amorphous SiO2 with 4.1 F per nm², Cl atom (bonded to Si of the surface) of reacted BCl3 (split into BCl2 (on O) and Cl (on Si)), coverage 0.69 per nm² | PBEsol ΔSCF on r²SCAN+rVV10 geometries (remark: not checked against measurements; one small patch, and a learned potential made the glass; the surface is metastable, as it has a lower form; other products may be lower) | core-level Cl 2p3/2 binding-energy shift (relative to Cl bonded to B in gaseous BCl3): -0.89 eV
bare Ru(0001), Cl atom (in Cl3MoO; bonded to Mo, and to 2 Ru of the surface; one of 2 alike) of the adsorbed product of the step MoOCl4 → MoOCl3* + Cl*, coverage 0.99 per nm² | r²SCAN ΔSCF on r²SCAN+rVV10 geometries (remark: not checked against measurements; the product may have lower forms) | core-level Cl 2p3/2 binding-energy shift (relative to Cl bonded to Mo in gaseous MoOCl4, after adding the adsorbate-free surface's work function): -2.07 eV | initial-state part of the Cl 2p3/2 shift (relative to Cl bonded to Mo in gaseous MoOCl4, after adding the adsorbate-free surface's work function): 0.34 eV | final-state (screening) part of the Cl 2p3/2 shift (relative to Cl bonded to Mo in gaseous MoOCl4, after adding the adsorbate-free surface's work function): -2.41 eV